formula	symmetry	measured	method	remark	computed electronic band gap [eV]
tetragonal CaIrAl4Si2	P4/mmm	-	r²SCAN	-	0.0
monoclinic Na3InCr2O6	C2/m	-	r²SCAN+U	-	3.2
orthorhombic NaBr3	Pnma	-	HSE	-	3.2
orthorhombic LaAuS2	Pbcm	-	HSE	-	2.1
tetragonal Pt2NiIn	I4/mmm	-	r²SCAN	-	0.0
SrPuO2(TeO3)2	C2/m	-	HSE	-	3.0
KPuSnS3	P21/m	-	HSE	-	1.8
FeP5O15	P21/m	-	HSE	-	2.5
C10H8Ag3ClN2O4S2	C2/c	-	HSE	-	3.1
BaGa2TeO6	C2/c	-	HSE	-	4.4
double perovskite LiBa2ReO6	Fm-3m	-	HSE	-	3.2
rhombohedral ZnSnF6	R-3	-	GW (G0W0@r²SCAN)	-	8.4
monoclinic Pr3OsI3	P21/m	-	HSE	4f levels left out	0.4
KNaHgI4	P21/m	-	r²SCAN+rVV10	-	2.4
monoclinic Cs2SiSe3	C2/m	-	HSE	-	3.2
tetragonal Li2LaCeF8	I-4	-	r²SCAN+U	-	2.1
monoclinic Tl4SnSe4	P21/c	band gap 1.5 eV	HSE	-	1.6
orthorhombic Sr2AmO4	Pbam	-	HSE	-	2.8
monoclinic SnF3	C2/c	-	r²SCAN	-	4.1
Cs2LiYF6	Fm-3m	-	HSE	-	9.7
rhombohedral LaPd5Sb	R-3	-	HSE	-	0.0
hexagonal Rh3Sb	P63/mmc	-	r²SCAN	-	0.0
InCmBr6	C2	-	r²SCAN+rVV10	-	2.8
ScZrGe2	Amm2	-	r²SCAN	-	0.0